Relaxed structures from a DFT study of interstitial H near the interface of GeO2 on Ge(001)

They can include metastable forms and reference structures, such as a clean host or a free molecule. Learned potentials proposed many of the starting structures, and made any amorphous part.

A periodic cell (Ge124H7O63, charge -1), relaxed in r2SCAN:
194
Lattice="11.3532 0 0 0 11.3532 0 0.4811 -0.3806 28.5721" pbc="T T T"
O 8.219 1.913 0.014
O 1.418 0.849 0.117
O 4.979 4.899 0.125
H 3.729 9.869 0.43
O 5.801 0.558 0.564
O 3.157 2.844 0.807
O 8.61 8.196 0.789
Ge 4.018 8.465 0.89
H 11.166 5.381 1.01
Ge 1.917 7.274 1.271
Ge 9.768 9.472 1.297
Ge 7.21 1.327 1.356
Ge 4.284 4.028 1.511
Ge 2.142 1.57 1.577
Ge 10.23 4.304 1.551
Ge 7.478 7.077 1.65
Ge 5.669 8.325 2.723
Ge 0.251 8.477 2.652
Ge 3.415 11.173 2.744
Ge 8.596 11.161 2.675
Ge 0.227 2.682 2.759
Ge 2.888 5.562 2.776
Ge 5.918 2.803 2.852
Ge 8.788 5.586 3.019
Ge 10.064 1.262 4.101
Ge 7.089 9.865 4.12
Ge 1.643 10.003 4.087
Ge 1.5 4.178 4.243
Ge 4.352 6.929 4.233
Ge 10.219 7.113 4.236
Ge 4.439 1.403 4.279
Ge 7.268 4.199 4.311
Ge 8.628 8.491 5.535
Ge 8.697 2.704 5.603
Ge 3.006 2.832 5.642
Ge 2.947 8.464 5.554
Ge 0.125 11.247 5.569
Ge 5.829 -0.037 5.658
Ge 0.173 5.639 5.682
Ge 5.792 5.585 5.685
Ge 1.554 1.346 6.975
Ge 10.092 4.165 7.026
Ge 7.258 7.048 6.997
Ge 4.397 9.846 7.006
Ge 10.046 9.873 7.025
Ge 7.288 1.325 7.07
Ge 4.391 4.19 7.123
Ge 1.604 7.046 7.066
Ge 2.967 -0.078 8.396
Ge 0.173 2.755 8.44
Ge 8.653 5.6 8.406
Ge 5.835 8.445 8.437
Ge 11.478 8.438 8.435
Ge 8.68 -0.075 8.503
Ge 5.841 2.741 8.465
Ge 3 5.637 8.518
Ge 4.382 1.32 9.843
Ge 7.254 4.2 9.846
Ge 1.571 9.857 9.832
Ge 10.121 1.351 9.891
Ge 1.57 4.17 9.891
Ge 4.442 7.042 9.907
Ge 10.063 7 9.853
Ge 7.233 9.857 9.895
Ge 0.189 -0.1 11.281
Ge 5.762 -0.092 11.284
Ge 3.007 2.741 11.299
Ge 8.695 2.815 11.254
Ge 5.838 5.577 11.301
Ge 11.48 5.588 11.281
Ge 8.653 8.413 11.293
Ge 3.004 8.478 11.278
Ge 7.192 1.416 12.573
Ge 1.578 7.027 12.64
Ge 1.621 1.28 12.721
Ge 4.411 4.172 12.736
Ge 7.231 6.993 12.729
Ge 10.119 9.828 12.679
Ge 10.095 4.184 12.751
Ge 4.372 9.866 12.783
Ge 8.612 -0.019 13.883
Ge 5.841 2.74 14.144
Ge 11.563 2.705 14.085
Ge 2.954 5.617 14.089
Ge 5.775 8.39 14.149
Ge 11.571 8.402 14.128
Ge 8.67 5.623 14.168
Ge 2.983 -0.091 14.284
Ge 7.307 9.879 15.32
Ge 10.058 1.256 15.362
Ge 1.621 4.13 15.504
Ge 7.248 4.182 15.566
Ge 4.271 7.032 15.617
Ge 10.175 6.979 15.575
Ge 4.52 1.279 15.661
Ge 1.55 9.789 15.727
Ge 9.158 8.959 16.577
Ge 10.882 10.778 16.722
Ge 8.934 2.885 16.769
Ge 6.013 -0.222 16.917
Ge 3.337 3.046 16.923
Ge 11.342 5.27 16.901
Ge 5.632 5.47 16.891
O 10.085 4.095 17.314
Ge 2.943 8.399 17.273
O 4.479 4.273 17.543
H 6.893 0.618 17.839
O 6.384 6.434 18.193
O 8.395 8.841 18.191
O 8.457 2.146 18.317
H 0.564 5.611 18.255
O 10.801 0.168 18.351
O 2.555 2.441 18.399
Ge 4.689 9.713 18.4
O 2.088 7.403 18.555
O 10.665 7.478 19.335
O 3.933 11.06 19.274
O 6.745 3.89 19.563
O 1.109 9.71 19.64
Ge 9.194 8.397 19.676
O 5.49 8.728 19.659
Ge 8.251 3.002 19.815
Ge 6.352 7.21 19.765
Ge 0.956 7.974 19.777
Ge 11.092 10.776 19.894
Ge 2.632 2.944 20.068
O 9.641 3.988 20.167
O 3.855 4.162 20.313
O 1.133 3.739 20.445
O 7.956 7.468 20.464
O 9.734 9.84 20.52
Ge 5.521 4.386 20.735
Ge 3.979 0.207 20.935
O 11.566 0.697 20.95
O 5.655 6.114 20.956
O 2.904 1.567 21.103
O 8.053 1.883 21.141
O 5.622 0.659 21.328
Ge 10.971 3.866 21.291
O 1.262 7.561 21.448
O 3.497 10.214 21.925
Ge 6.595 1.873 22.113
O 10.907 5.396 22.081
O 5.894 3.482 22.189
Ge 11.263 1.06 22.632
O 10.696 2.706 22.556
O 5.681 8.389 22.602
Ge 0.454 6.702 22.758
O 10.056 -0.033 23.192
Ge 4.423 9.478 23.206
O 10.481 7.532 23.589
O 1.3 0.923 23.683
O 7.03 1.47 23.736
O 7.718 6.428 23.709
O 3.443 2.728 23.76
O 1.739 6.219 23.842
Ge 6.126 7.171 23.812
O 4.689 6.133 24.007
O 3.232 8.608 24.143
O 5.064 10.814 24.138
H 3.936 3.442 24.182
Ge 6.626 0.028 24.634
Ge 9.265 6.724 24.593
Ge 3.185 6.912 24.576
O 7.981 10.272 24.568
Ge 2.058 2.165 24.659
O 0.929 3.488 24.824
Ge 9.57 -0.332 24.854
O 9.991 5.21 25.098
O 6.059 8.242 25.212
O 10.645 9.802 25.459
H 9.506 0.913 25.713
Ge 11.179 4.231 25.946
O 8.824 7.74 25.963
O 2.585 1.479 26.168
O 6.583 0.572 26.294
O 3.03 6.641 26.294
Ge 7.17 7.973 26.527
O 1.777 10.034 26.618
O 10.345 2.92 26.764
O 11.747 7.648 26.881
Ge 11.534 9.378 26.881
O 6.655 6.394 27.051
Ge 2.664 0.065 27.182
O 0.801 5.011 27.168
O 4.282 10.764 27.293
Ge 1.657 6.533 27.429
O 6.885 9.331 27.6
Ge 6 10.877 27.558
O 8.081 4.149 27.731
Ge 9.403 3.119 28.253
H 5.025 7.233 28.312
O 10.719 9.886 28.345
Ge 7.003 5.348 28.425

A periodic cell (Ge124H7O63, charge +1), relaxed in HSE06:
194
Lattice="11.3532 0 0 0 11.3532 0 0.4811 -0.3806 28.5721" pbc="T T T"
O 8.281 1.84 0.021
O 5.792 0.574 0.631
O 8.671 8.46 0.684
O 3.087 2.836 0.839
H 11.275 5.336 1.002
Ge 7.45 7.328 1.288
Ge 1.991 7.444 1.293
Ge 9.886 9.614 1.31
Ge 7.245 1.31 1.357
Ge 1.904 1.626 1.415
Ge 3.806 9.19 1.436
Ge 4.227 4.001 1.499
Ge 10.273 4.327 1.549
Ge 2.937 5.654 2.73
Ge 8.658 5.662 2.744
Ge 0.191 8.425 2.673
Ge 5.729 8.383 2.72
Ge 3.019 11.187 2.668
Ge 8.638 11.197 2.705
Ge 0.191 2.72 2.806
Ge 5.943 2.811 2.763
Ge 4.471 1.287 4.093
Ge 10.066 1.28 4.131
Ge 10.113 7.05 4.15
Ge 7.18 9.833 4.134
Ge 1.524 9.899 4.146
Ge 1.563 4.199 4.188
Ge 7.263 4.257 4.199
Ge 4.427 6.941 4.204
Ge 3.029 2.734 5.52
Ge 8.684 2.759 5.546
Ge 2.977 8.438 5.535
Ge 8.655 8.451 5.544
Ge 0.138 5.603 5.596
Ge 0.112 11.26 5.6
Ge 5.837 11.268 5.592
Ge 5.816 5.57 5.656
Ge 1.572 1.345 6.955
Ge 7.268 1.339 6.991
Ge 4.404 4.121 7.027
Ge 10.089 4.162 7
Ge 1.577 7.016 6.994
Ge 7.261 7.031 6.991
Ge 4.399 9.839 6.983
Ge 10.052 9.842 7.019
Ge 2.975 -0.085 8.377
Ge 8.659 -0.079 8.441
Ge 0.17 2.747 8.407
Ge 5.841 2.721 8.431
Ge 2.983 5.576 8.421
Ge 8.661 5.593 8.393
Ge 5.833 8.432 8.411
Ge 11.492 8.412 8.413
Ge 4.388 1.308 9.824
Ge 10.112 1.329 9.844
Ge 7.256 4.179 9.815
Ge 4.426 6.997 9.834
Ge 10.069 6.988 9.839
Ge 1.578 9.837 9.804
Ge 1.57 4.152 9.859
Ge 7.231 9.847 9.861
Ge 11.533 -0.12 11.242
Ge 8.694 2.79 11.222
Ge 3.008 8.439 11.232
Ge 5.767 -0.11 11.259
Ge 3.005 2.727 11.275
Ge 5.826 5.556 11.255
Ge 11.486 5.57 11.257
Ge 8.657 8.41 11.269
Ge 7.196 1.393 12.553
Ge 1.583 7.006 12.615
Ge 1.613 1.258 12.688
Ge 4.412 4.157 12.715
Ge 10.096 4.159 12.718
Ge 7.219 6.979 12.685
Ge 4.372 9.836 12.744
Ge 10.121 9.82 12.665
Ge 8.615 -0.031 13.878
Ge 5.84 2.717 14.118
Ge 11.56 2.682 14.063
Ge 2.953 5.6 14.073
Ge 8.66 5.603 14.12
Ge 5.772 8.368 14.124
Ge 11.582 8.389 14.097
Ge 2.977 -0.118 14.247
Ge 7.3 9.862 15.301
Ge 10.054 1.251 15.364
Ge 1.616 4.107 15.483
Ge 7.251 4.16 15.534
Ge 10.168 6.964 15.514
Ge 4.505 1.262 15.631
Ge 4.267 7.018 15.601
Ge 1.553 9.77 15.709
Ge 9.164 8.938 16.542
Ge 10.884 10.761 16.708
Ge 8.938 2.89 16.776
Ge 6.008 -0.226 16.895
Ge 3.324 3.021 16.919
Ge 11.332 5.27 16.855
Ge 5.628 5.439 16.854
O 10.079 4.111 17.302
Ge 2.961 8.402 17.275
O 4.483 4.24 17.498
H 6.907 0.636 17.782
O 6.4 6.39 18.145
H 0.582 5.671 18.181
O 8.434 8.78 18.158
O 10.825 0.116 18.347
O 8.451 2.165 18.323
O 2.56 2.414 18.398
Ge 4.724 9.699 18.411
O 2.104 7.434 18.567
O 10.701 7.471 19.355
O 3.996 10.999 19.358
O 6.751 3.895 19.59
O 5.549 8.693 19.621
Ge 6.382 7.165 19.708
Ge 9.21 8.36 19.654
O 1.114 9.712 19.725
Ge 8.248 3.003 19.828
Ge 0.978 7.979 19.798
Ge 11.078 10.758 19.906
Ge 2.627 2.884 20.075
O 9.644 3.965 20.2
O 3.86 4.088 20.306
O 7.977 7.409 20.417
O 1.135 3.674 20.477
O 9.714 9.814 20.492
Ge 5.505 4.395 20.724
O 5.613 6.123 20.895
Ge 4.001 0.156 21.004
O 11.5 0.68 20.982
O 2.891 1.489 21.089
O 8.018 1.891 21.156
Ge 10.977 3.85 21.31
O 5.6 0.644 21.495
O 1.27 7.539 21.467
O 3.58 10.173 22.048
Ge 6.582 1.918 22.143
O 10.934 5.369 22.125
O 5.887 3.521 22.194
O 10.696 2.709 22.592
Ge 11.235 1.059 22.656
Ge 0.453 6.7 22.767
O 5.801 8.438 23.003
O 10.07 -0.053 23.266
Ge 4.443 9.488 23.386
O 3.284 2.958 23.545
O 10.488 7.531 23.622
O 1.268 0.992 23.722
O 6.973 1.561 23.794
O 7.728 6.419 23.812
H 3.812 3.672 23.911
O 1.716 6.239 23.888
O 4.663 6.076 24.034
Ge 6.129 7.083 24.067
O 3.279 8.571 24.308
O 5.038 10.787 24.393
Ge 2.073 2.275 24.582
Ge 9.278 6.75 24.627
Ge 3.175 6.86 24.62
Ge 6.58 0.155 24.725
O 7.915 10.385 24.689
Ge 9.53 -0.267 24.914
O 0.94 3.526 24.998
O 9.971 5.245 25.169
O 10.463 9.817 25.638
H 9.518 1.016 25.718
O 6.018 7.653 25.736
O 2.894 1.599 25.972
Ge 11.161 4.309 26.031
O 8.834 7.652 26.079
O 3.061 6.48 26.334
O 6.479 0.74 26.375
O 1.743 10.313 26.368
O 10.18 3.065 26.782
O 0.58 7.816 26.84
Ge 7.308 7.979 26.848
Ge 11.626 9.527 26.869
Ge 2.7 0.238 27.032
Ge 6.844 4.834 27.235
O 0.715 5.152 27.269
Ge 1.692 6.616 27.459
O 4.22 10.853 27.485
O 6.962 9.52 27.556
Ge 5.956 10.98 27.6
H 4.439 4.513 27.879
O 7.166 6.698 28.148
O 1.773 0.74 28.422
Ge 9.405 3.079 28.355
O 7.956 4.101 28.405
O 5.226 4.412 28.431
O 11.051 10.003 28.448
H 4.713 8.924 28.556

A periodic cell (Ge124H7O63, net moment 1 μB), relaxed in HSE06:
194
Lattice="11.3532 0 0 0 11.3532 0 0.4811 -0.3806 28.5721" pbc="T T T"
O 8.172 1.964 0.015
O 1.402 0.889 0.051
O 4.951 4.96 0.174
O 5.814 0.51 0.579
O 3.149 2.872 0.798
O 8.594 8.221 0.815
H 11.133 5.431 0.997
Ge 3.902 8.698 1.047
Ge 1.934 7.245 1.242
H 3.445 10.168 1.231
Ge 7.202 1.317 1.343
Ge 9.766 9.475 1.306
Ge 1.998 1.704 1.489
Ge 4.269 4.046 1.523
Ge 10.164 4.374 1.525
Ge 7.459 7.106 1.656
Ge 0.23 8.413 2.623
Ge 0.152 2.763 2.75
Ge 8.602 11.168 2.673
Ge 5.929 2.812 2.821
Ge 2.897 5.575 2.794
Ge 5.67 8.338 2.759
Ge 3.097 0.067 2.914
Ge 8.753 5.616 3.035
Ge 10.069 1.26 4.088
Ge 1.574 9.889 4.121
Ge 7.117 9.857 4.13
Ge 1.506 4.179 4.239
Ge 4.373 6.916 4.249
Ge 4.529 1.426 4.308
Ge 7.269 4.186 4.315
Ge 10.225 7.091 4.255
Ge 8.642 8.479 5.544
Ge 8.711 2.696 5.601
Ge 3.004 2.813 5.638
Ge 2.973 8.434 5.578
Ge 0.127 11.253 5.572
Ge 5.862 -0.072 5.678
Ge 0.181 5.616 5.695
Ge 5.803 5.566 5.696
Ge 1.565 1.333 6.979
Ge 10.094 4.153 7.034
Ge 7.266 7.037 7
Ge 4.4 9.84 7.02
Ge 10.051 9.864 7.026
Ge 7.301 1.323 7.074
Ge 4.397 4.176 7.123
Ge 1.606 7.029 7.076
Ge 2.972 -0.085 8.405
Ge 0.177 2.743 8.439
Ge 8.658 5.593 8.409
Ge 5.843 8.433 8.437
Ge 11.482 8.429 8.436
Ge 8.688 -0.083 8.504
Ge 5.846 2.731 8.466
Ge 3.004 5.62 8.52
Ge 4.391 1.311 9.845
Ge 7.26 4.191 9.845
Ge 1.577 9.844 9.832
Ge 10.13 1.338 9.891
Ge 1.575 4.155 9.891
Ge 4.453 7.028 9.902
Ge 10.069 6.991 9.854
Ge 7.241 9.843 9.892
Ge 8.703 2.804 11.247
Ge 0.195 -0.114 11.278
Ge 5.772 -0.106 11.278
Ge 3.013 2.73 11.298
Ge 5.845 5.565 11.297
Ge 11.487 5.577 11.276
Ge 8.661 8.403 11.294
Ge 3.012 8.463 11.268
Ge 7.202 1.403 12.563
Ge 1.587 7.015 12.63
Ge 1.627 1.265 12.714
Ge 4.418 4.162 12.732
Ge 10.102 4.172 12.742
Ge 7.236 6.982 12.722
Ge 10.127 9.818 12.679
Ge 4.379 9.852 12.772
Ge 8.621 -0.027 13.879
Ge 5.849 2.725 14.129
Ge 11.569 2.693 14.075
Ge 2.96 5.609 14.082
Ge 5.78 8.377 14.138
Ge 11.584 8.392 14.115
Ge 8.676 5.611 14.154
Ge 2.988 -0.106 14.272
Ge 7.311 9.87 15.306
Ge 10.062 1.253 15.359
Ge 1.625 4.118 15.489
Ge 7.255 4.168 15.547
Ge 10.184 6.969 15.549
Ge 4.525 1.267 15.639
Ge 4.277 7.025 15.606
Ge 1.555 9.777 15.714
Ge 9.171 8.95 16.551
Ge 10.89 10.77 16.709
Ge 8.938 2.882 16.766
Ge 3.342 3.03 16.9
Ge 11.344 5.262 16.88
Ge 5.639 5.454 16.866
Ge 6.018 11.125 16.9
O 10.081 4.101 17.287
Ge 2.951 8.394 17.261
O 4.49 4.252 17.493
H 6.903 0.621 17.81
H 0.579 5.619 18.224
O 6.4 6.398 18.165
O 8.425 8.811 18.161
O 10.822 0.135 18.343
O 8.453 2.146 18.305
O 2.573 2.425 18.373
Ge 4.7 9.705 18.385
O 2.092 7.403 18.53
O 10.68 7.464 19.321
O 3.965 11.04 19.277
O 6.759 3.879 19.566
O 5.512 8.698 19.602
O 1.111 9.686 19.638
Ge 6.367 7.185 19.725
Ge 9.206 8.372 19.651
Ge 8.254 2.984 19.812
Ge 0.965 7.955 19.761
Ge 11.1 10.75 19.887
Ge 2.64 2.924 20.039
O 9.655 3.943 20.169
O 3.87 4.129 20.278
O 1.137 3.703 20.41
O 7.965 7.443 20.422
O 9.738 9.814 20.489
Ge 5.523 4.378 20.713
Ge 3.99 0.196 20.93
O 5.653 6.103 20.911
O 11.571 0.645 20.966
O 2.912 1.549 21.069
O 8.04 1.878 21.139
Ge 10.992 3.834 21.276
O 5.615 0.662 21.351
O 1.258 7.534 21.427
O 3.52 10.208 21.926
Ge 6.589 1.882 22.111
O 10.941 5.358 22.069
O 5.893 3.486 22.169
O 10.75 2.68 22.548
Ge 11.291 1.032 22.64
O 5.68 8.368 22.59
Ge 0.46 6.679 22.736
O 10.088 -0.043 23.235
Ge 4.439 9.466 23.199
O 10.481 7.486 23.576
O 1.326 0.906 23.689
O 7.002 1.495 23.741
O 3.446 2.752 23.737
O 7.716 6.392 23.69
O 1.746 6.218 23.824
Ge 6.131 7.147 23.783
O 4.696 6.119 24.001
O 3.259 8.589 24.138
O 5.075 10.783 24.148
H 3.952 3.451 24.16
Ge 6.6 0.07 24.65
Ge 9.263 6.672 24.561
Ge 3.194 6.896 24.551
O 7.968 10.338 24.628
Ge 2.107 2.134 24.652
Ge 9.573 -0.314 24.884
O 0.962 3.423 24.897
O 10.018 5.176 25.069
O 6.087 8.217 25.174
O 10.57 9.775 25.529
H 9.557 0.939 25.735
Ge 11.186 4.213 25.944
O 8.805 7.627 25.964
O 2.74 1.415 26.108
O 6.453 0.62 26.301
O 3.022 6.628 26.27
Ge 7.175 7.987 26.501
O 1.753 10.061 26.585
O 10.314 2.945 26.782
Ge 11.534 9.385 26.9
O 11.768 7.665 26.951
Ge 2.701 0.036 27.158
O 0.787 5.02 27.165
O 6.526 6.526 27.182
Ge 1.671 6.52 27.404
O 4.261 10.653 27.445
O 6.967 9.398 27.51
Ge 5.988 10.871 27.557
O 8.034 4.212 27.715
Ge 9.342 3.165 28.231
H 4.93 8.027 28.232
Ge 6.966 5.396 28.438
O 10.773 9.894 28.39

A periodic cell (Ge124H7O63, charge -1), relaxed in HSE06:
194
Lattice="11.3532 0 0 0 11.3532 0 0.4811 -0.3806 28.5721" pbc="T T T"
O 1.473 0.853 0.079
O 8.321 1.794 0.106
O 4.771 4.97 0.059
H 3.541 9.925 0.536
O 5.807 0.583 0.621
O 3.133 2.818 0.835
O 8.751 8.436 0.772
Ge 3.936 8.49 0.794
H 11.308 5.291 1.003
Ge 1.906 7.231 1.285
Ge 7.511 7.293 1.319
Ge 9.92 9.65 1.339
Ge 7.226 1.321 1.421
Ge 4.262 4.04 1.453
Ge 10.32 4.266 1.548
Ge 2.158 1.523 1.58
Ge 5.655 8.364 2.581
Ge 0.301 8.511 2.67
Ge 8.629 11.202 2.744
Ge 0.263 2.649 2.794
Ge 5.912 2.854 2.809
Ge 2.905 5.55 2.782
Ge 8.739 5.654 2.762
Ge 3.462 11.154 2.768
Ge 10.073 1.3 4.147
Ge 10.151 7.134 4.125
Ge 7.079 9.854 4.084
Ge 1.669 10.029 4.104
Ge 1.504 4.189 4.247
Ge 7.285 4.288 4.197
Ge 4.38 6.973 4.163
Ge 4.449 1.457 4.257
Ge 2.977 8.485 5.53
Ge 8.621 8.5 5.502
Ge 5.831 -0.013 5.617
Ge 8.69 2.791 5.556
Ge 3.011 2.855 5.642
Ge 5.812 5.627 5.623
Ge 0.119 5.669 5.608
Ge 0.136 11.266 5.581
Ge 1.566 1.367 6.973
Ge 7.292 1.367 7.014
Ge 10.088 4.204 7.008
Ge 1.588 7.062 7
Ge 7.263 7.066 6.976
Ge 4.411 9.872 6.987
Ge 10.043 9.881 7.001
Ge 4.414 4.228 7.082
Ge 2.976 -0.062 8.385
Ge 0.173 2.782 8.415
Ge 5.846 2.765 8.432
Ge 8.652 5.626 8.395
Ge 11.483 8.45 8.405
Ge 5.845 8.468 8.413
Ge 8.681 -0.042 8.46
Ge 2.99 5.659 8.467
Ge 4.39 1.344 9.821
Ge 7.255 4.216 9.828
Ge 10.069 7.022 9.836
Ge 1.572 9.869 9.811
Ge 10.122 1.371 9.863
Ge 1.575 4.193 9.864
Ge 4.434 7.062 9.867
Ge 7.24 9.884 9.865
Ge 8.697 2.829 11.234
Ge 5.768 -0.074 11.262
Ge 11.54 -0.084 11.255
Ge 3.008 2.76 11.277
Ge 5.826 5.593 11.27
Ge 11.486 5.605 11.261
Ge 8.66 8.442 11.272
Ge 3.005 8.49 11.257
Ge 7.2 1.425 12.556
Ge 1.584 7.038 12.626
Ge 1.621 1.292 12.698
Ge 4.41 4.187 12.72
Ge 10.101 4.196 12.73
Ge 7.227 7.012 12.694
Ge 10.123 9.849 12.67
Ge 4.374 9.88 12.76
Ge 8.616 -0.003 13.881
Ge 5.841 2.744 14.118
Ge 11.566 2.714 14.071
Ge 2.952 5.625 14.083
Ge 8.665 5.637 14.133
Ge 5.776 8.402 14.129
Ge 11.581 8.42 14.111
Ge 2.981 -0.081 14.264
Ge 7.303 9.892 15.311
Ge 10.061 1.275 15.362
Ge 1.621 4.131 15.502
Ge 7.248 4.188 15.532
Ge 10.172 6.994 15.535
Ge 4.516 1.288 15.639
Ge 4.274 7.045 15.603
Ge 1.555 9.801 15.72
Ge 9.165 8.972 16.554
Ge 10.887 10.793 16.722
Ge 8.93 2.908 16.762
Ge 6.003 -0.211 16.912
Ge 3.34 3.041 16.926
Ge 11.33 5.288 16.871
Ge 5.632 5.465 16.858
O 10.064 4.133 17.294
Ge 2.957 8.413 17.272
O 4.487 4.271 17.512
H 6.893 0.641 17.817
H 0.565 5.655 18.213
O 6.412 6.405 18.155
O 8.424 8.827 18.17
O 8.439 2.169 18.304
O 10.817 0.151 18.363
O 2.613 2.397 18.411
Ge 4.714 9.704 18.419
O 2.1 7.428 18.554
O 10.688 7.489 19.323
O 3.979 10.995 19.373
O 6.784 3.912 19.604
O 5.541 8.695 19.631
Ge 6.383 7.173 19.721
Ge 9.208 8.383 19.655
O 1.112 9.713 19.668
Ge 8.268 2.993 19.82
Ge 0.968 7.981 19.777
Ge 11.093 10.768 19.909
Ge 2.669 2.875 20.084
O 9.688 3.923 20.166
O 3.892 4.087 20.317
O 7.981 7.428 20.42
O 1.168 3.66 20.455
O 9.732 9.824 20.502
Ge 5.536 4.39 20.747
O 5.628 6.121 20.906
Ge 4.026 0.148 21.022
O 11.559 0.659 20.998
O 2.939 1.502 21.124
O 8.047 1.882 21.146
Ge 11.011 3.83 21.291
O 5.641 0.642 21.444
O 1.241 7.57 21.45
O 10.948 5.378 22.038
Ge 6.617 1.894 22.146
O 3.611 10.158 22.05
O 5.918 3.497 22.202
O 10.739 2.696 22.574
Ge 11.286 1.048 22.674
Ge 0.438 6.697 22.745
O 5.806 8.404 23.03
O 10.088 -0.031 23.268
Ge 4.46 9.468 23.402
O 10.457 7.508 23.578
O 1.331 0.944 23.713
O 3.337 2.896 23.741
O 7.022 1.519 23.782
O 1.721 6.223 23.825
O 7.711 6.386 23.797
O 4.644 6.075 24.061
Ge 6.125 7.055 24.115
H 3.861 3.572 24.179
O 3.27 8.566 24.302
O 5.083 10.799 24.342
Ge 9.265 6.712 24.608
Ge 3.145 6.852 24.629
O 7.967 10.329 24.644
Ge 6.64 0.108 24.722
Ge 2.064 2.192 24.694
Ge 9.577 -0.325 24.92
O 0.844 3.391 24.988
O 9.991 5.193 25.038
O 10.584 9.777 25.559
H 9.539 0.932 25.765
O 6.059 7.638 25.769
Ge 11.071 4.221 26.002
O 8.864 7.65 26.036
O 2.765 1.517 26.132
O 2.955 6.478 26.316
O 6.601 0.679 26.369
O 1.791 10.183 26.48
O 10.042 3.036 26.765
O 0.489 7.741 26.939
Ge 7.362 7.903 26.896
Ge 11.619 9.461 26.907
Ge 2.747 0.108 27.158
O 0.626 5.058 27.222
O 4.34 10.757 27.314
Ge 6.597 4.664 27.422
Ge 1.611 6.499 27.481
O 7.025 9.461 27.596
Ge 6.044 10.934 27.605
H 4.893 7.439 28.08
O 7.323 6.655 28.172
Ge 9.353 3.063 28.392
O 10.931 10.034 28.402
O 7.88 3.993 28.527
